DFT results

At the DFT (r2SCAN) level, Y5Ir2O12 (space group C2/m) shows a mean atomic volume of 13.2 Å^3/atom. According to DFT (r2SCAN), Tm12Fe3In2 (space group I4/mmm, tetragonal) has a bulk elastic modulus of 56 GPa. At the DFT (r2SCAN) level, orthorhombic beryllium silicon nitride (space group Pna21, orthorhombic) shows a κL along a at 300 K (BTE, r2SCAN) of 146.84 W/(m K), a lattice contribution to the thermal conductivity along b at 300 K (Boltzmann transport, r2SCAN meta-GGA) of 140.96 W/(m K), a lattice thermal conductivity κL in the c direction at 300 K from the phonon BTE with the r2SCAN functional of 145.78 W/(m K), a Λ at κ_cum/κL = 0.5 (r2SCAN phonon BTE, 300 K) of 192.4 nm, an isotope-pure κph at T = 300 K, averaged over directions (BTE, r2SCAN) of 149.89 W/(m K) and a r2SCAN BTE 4ph share of heat-carrying phonon scattering at T = 300 K of 1.8 %. At the DFT (r2SCAN) level, PbTi2O6 (space group Pbcn, orthorhombic) (temperature: 300) shows a lattice contribution to the thermal conductivity at 300 K, maximized over direction (Boltzmann equation, r2SCAN functional) of 4.49 W/(m K), an isotope-pure κph at T = 300 K, averaged over directions (BTE, r2SCAN) of 4.01 W/(m K), a r2SCAN BTE 4ph share of heat-carrying phonon scattering at T = 300 K of 5.2 %, a Λ at κ_cum/κL = 0.5 (r2SCAN phonon BTE, 300 K) of 37.3 nm, a κL along a at 300 K (BTE, r2SCAN) of 4.31 W/(m K) and a lattice contribution to the thermal conductivity along b at 300 K (Boltzmann transport, r2SCAN meta-GGA) of 3.06 W/(m K).